Li$_2$InRhO$_4$ [#10]
functional: N12
mean electron mass: 1.02 electron masses

Cs$_2$K$_2$BeBi$_2$ [#166]
functional: r²SCAN
mean electron mass: 0.25 electron masses

CaPbCl$_4$ [#123]
functional: optB88-vdW
mean electron mass: 0.44 electron masses

BTeF [R3m]
functional: rev-vdW-DF2
mean electron mass: 0.34 electron masses

Li2SrTiO4 [I-42m]
functional: r²SCAN
mean electron mass: 2.88 electron masses

PbHg$_2$ZnTe$_4$ [#160]
functional: r²SCAN
mean electron mass: 0.10 electron masses

InAl$_5$As$_3$Sb$_3$ [#156]
functional: r²SCAN
mean electron mass: 0.12 electron masses

NaLuPoTe [#160], superlattice with 1/1 periodicity
functional: PBEsol
mean electron mass: 0.41 electron masses